Simulation summary

Calculations on Ag2In3Sn in Fmm2 with TPSS (remark: doubtful: it includes the strain energy of another functional's geometry) yield a ΔH_mix relative to AgIn2 (I4/mcm) and AgSn2 (I4/mcm) of -13.63 meV/atom.